First-principles data

Calculations on the V_Ni–Ar complex in trinickel silicide (Ni3Si) (space group Pm-3m) (Ar coordination: 11 Ni + 1 Si, one Si atom shifted from Si site to Ni site) with DFT-r2SCAN yield a shortest Ar-Ni interatomic distance of 2.40 Å, a shortest Ar-Si interatomic distance of 2.77 Å and a d(Ar–V_Si) with the vacancy at the nearest ideal Si site of 0.27 Å.